Calculations on Mo incorporated on the Cr sublattice (Mo_Cr) (6-fold site) in hexagonal C2 Cr3 Ga1 in P6₃/mmc, #194 (1 out of 24) with PBEsol yield a ΔE_sub of 0.2 eV.
Calculations on Ge substituting for Ga in BaSbGaS4 in P21/m (1 in 4) with N12 (remark: doubtful: it includes the strain energy of another functional's geometry) yield a ΔE_sub of 1.8 eV.
Calculations on In incorporated on the Bi sublattice (In_Bi) (9-fold site) in tetragonal Ba10 Bi4 O3 in I4/mmm, #139 (1 out of 8) with PBEsol yield a ΔE_sub of 1.5 eV.
With r2SCAN, we obtain for B substituting for Zn in orthorhombic ZnSiN2 (1 in 8) a ΔE_sub of 3.5 eV.
Calculations on Sc incorporated on the Zr sublattice (Sc_Zr) in orthorhombic Au1 B2 Zr2 in Cmmm, #65 (1 out of 12) with PET-MAD-S 1.6 (machine-learned potential) yield a ΔE_sub of 0.1 eV.
Calculations on Sb incorporated on the Sn sublattice (Sb_Sn) in cubic Pd3 S2 Sn2 in I2₁3, #199 (1 out of 8) with GAM yield a ΔE_sub of 0.3 eV.
With optB88-vdW, we obtain for Sn substituting for Ga (site 1 of 8) in Ga8P2As3Sb3 in Pm (1 in 16) (remark: doubtful: it includes the strain energy of another functional's geometry) a ΔE_sub of 0.9 eV.
With r2SCAN+rVV10+SOC, we obtain for S incorporated on the As sublattice (S_As) in tetragonal As2 La2 O2 Pd1 Zn1 in P-4m2, #115 (1 out of 8) a ΔE_sub of -1.2 eV.
Calculations on Zn substituting for Cu in MgPdCuO4 in Imma (1 in 4) with r2SCAN yield a ΔE_sub of -1.7 eV.
Calculations on K incorporated on the Sc sublattice (K_Sc) in rocksalt ScS (1 out of 16) with r2SCAN (remark: doubtful) yield a ΔE_sub of 1.4 eV.
Calculations on W incorporated on the Nb sublattice (W_Nb) in L12 NbRu₃ (1 out of 8) with PET-OMat-S (machine-learned potential) yield a ΔE_sub of 0.2 eV.
With MACE-MPA-0 (machine-learned potential), we obtain for Mg incorporated on the Pt sublattice (Mg_Pt) in L12 MnPt₃ (1 out of 24) a ΔE_sub of -0.8 eV.
With r2SCAN+D3(BJ), we obtain for I incorporated on the Br sublattice (I_Br) (4-fold site) in orthorhombic Br3 Cu2 Rb1 in Cmcm, #63 (1 out of 12) a ΔE_sub of 0.3 eV.
Calculations on Ir incorporated on the Rh sublattice (Ir_Rh) (next to 8 Rh and 4 V) in tetragonal Ga1 Rh6 V1 in P4/mmm, #123 (1 out of 24) with AM05 (remark: doubtful: it includes the strain energy of another functional's geometry) yield a ΔE_sub of -0.2 eV.
With r2SCAN+rVV10, we obtain for Ag incorporated on the Rh sublattice (Ag_Rh) (site 2 of 5) in tetragonal Fe1 Mo1 Rh14 in P4/mmm, #123 (1 out of 28) a ΔE_sub of 0.4 eV.
Calculations on Zn incorporated on the Cu sublattice (Zn_Cu) (site 2 of 4) in monoclinic Cu8 Ga1 Y3 in Cm, #8 (1 out of 24) with PET-OMat-S (machine-learned potential) yield a ΔE_sub of -0.2 eV.